First-principles data

compound & symmetry & system & functional & remark & defect formation energy [eV] \\
\hline
Al2InGa9N12 & Cm & neutral N vacancy (site 1 of 8), 24-atom cell, from the pure elements & DFT-PBEsol & - & 3.72 \\
SnSi2Ge3 & I-4m2 & neutral Si vacancy, under +1% of biaxial strain in the (001) plane, 54-atom cell, from the pure elements & DFT-PBEsol & doubtful & 1.68 \\
ZrN & P6$_3$/mmc, hexagonal & neutral H interstitial defect, zirconium-rich, 36 atoms/cell & DFT-PBEsol & - & 0.51 \\
TiNbCN & R3m, rhombohedral & neutral C vacancy defect, 28-site supercell, all Δμ = 0 relative to the elemental phases & DFT-PBEsol & - & 0.92 \\
LiAgTaNbO$_6$ & C2, monoclinic & neutral interstitial Li, 30-site supercell, all Δμ = 0 relative to the elemental phases & SevenNet-0+D3(BJ) (machine-learned potential) & - & -1.94 \\
W3MoS8 & Pmm2 & neutral W vacancy (site 3 of 3), 24-atom cell, from the pure elements & PET-OMat-S (machine-learned potential) & doubtful: it includes the strain energy of another functional's geometry & 6.01 \\
HfSSe & P3m1, trigonal & neutral interstitial S, 27-site supercell, all Δμ = 0 relative to the elemental phases & optB88-vdW & doubtful: it includes the strain energy of another functional's geometry & 1.93 \\
ordered Cd$_{0.2}$Zn$_{0.8}$O & Cm, monoclinic & neutral O vacancy defect (site 3 of 5), 30-site supercell, all Δμ = 0 relative to the elemental phases & MACE-MPA-0 (machine-learned potential) & - & 3.27 \\
Hf$_2$TiC$_3$ & P$\bar{3}$m1, trigonal & neutral Hf vacancy defect, 24-site supercell, all Δμ = 0 relative to the elemental phases & DFT-PBE & - & 9.08 \\
NaTaN2 & R-3m & neutral Ta vacancy, 28-atom cell, from the pure elements & BLYP & doubtful: it includes the strain energy of another functional's geometry & 10.36 \\
ordered Ga$_{0.5}$Al$_{1.5}$O$_3$ & R3, rhombohedral & neutral Ga-on-Al antisite defect (site 2 of 3), 70-site supercell, all Δμ = 0 relative to the elemental phases & PET-OMat-S+D3(BJ) (machine-learned potential) & - & 3.12 \\
Sc3NSe3 & P-62m & neutral Sc-on-Se antisite, 28-atom cell, from the pure elements & DFT (LDA) & doubtful: it includes the strain energy of another functional's geometry & 1.17 \\
t-Se & - & neutral Se vacancy, 27-site supercell, all Δμ = 0 relative to the elemental phases & PBE+D3(BJ) & doubtful & 1.31 \\
ordered Cd$_{0.5}$Zn$_{0.5}$S$_{0.75}$Se$_{0.25}$ & Pm, monoclinic & neutral S vacancy defect (site 3 of 3), 32-site supercell, all Δμ = 0 relative to the elemental phases & DFT (LDA) & doubtful: it includes the strain energy of another functional's geometry & 2.91 \\
AlGa$_2$N$_3$ & Imm2, orthorhombic & neutral N vacancy defect (next to 1 Al and 3 Ga), 30-site supercell, all Δμ = 0 relative to the elemental phases & DFT-PBEsol & - & 4.25 \\
Ru3Pt & Imm2 & neutral Ru vacancy (next to 3 Pt and 9 Ru), 36-atom cell, Ru-rich & DFT-PBEsol & - & 1.96 \\